Calculations on indium on the germanium site (InGe) (site 3 of 3) in Ca5Ge3O [Fmmm] (1 out of 12) with HSEsol yield an average DOS within approximately ±0.4 eV of the Fermi level of 0.379 states/eV per atom.
With v2-sregTM, we obtain for Pt2AuCu9 [P4/mmm] an average DOS within approximately ±0.4 eV of the Fermi level of 0.330 states/eV per atom.